First-principles data

SrLaGaO4 in I4mm, +0.5% biaxial strain in the (110) plane by WC => hole eff. mass (directional harmonic avg.) 2.250 m₀